Simulation summary

Calculations on the gas-phase dissociation PMe2(tBu) → PMe2 + tBu with B2GP-PLYP-D3(BJ)//ωB97X-D3(BJ) (remark: not checked against measurements) yield a bond dissociation energy at 0 K of 2.73 eV. Calculations on a surface Ti atom (bonded to 5 N, and to Si of the adsorbate; level with the adsorbate-free surface's top heavy atom) beside the adsorbed product of the step SiH3(NiPr2) → SiH3* + NiPr2* on clean TiN(100) slab (surface coverage 0.86 nm⁻²) with r2SCAN ΔSCF on r2SCAN+rVV10 geometries (remark: its lab check passed, but had no case like this; its calibration, in a metal, may not carry over; the product may have lower forms) yield a core-level Ti 2p3/2 binding energy (from the Fermi level, calibrated to one measured line) of 454.90 eV. With r2SCAN+rVV10, we obtain for the band of the antisymmetric deformation of CH3 bonded to Si (2 modes per cell) at the reacting site after the step SiH3CH3(g) → SiH2CH3* + H* (at the two atoms of one dimer (bare Si and bare Si)) on clean 2×1-reconstructed Si<sub>0.25</sub>Ge<sub>0.75</sub>(001) surface (supercell cross-section 2.5 nm²) (remark: not checked against measurements; the product may have lower forms) an infrared intensity (per cell, field normal to the surface) of 4.3 km/mol. Calculations on titanium on the indium sublattice at the In-core 90° Shockley partial dislocation in indium(III) phosphide [#216] (Burgers vector 1/6⟨112⟩, line along ⟨110⟩, glide plane (111), core structure: glide set, with the double-period reconstruction, one defect per 16.7 Å of line) with DFT-r2SCAN (remark: not checked against measurements) yield a transition level above the bulk valence band (+1/0, in the bulk) of 0.66 eV.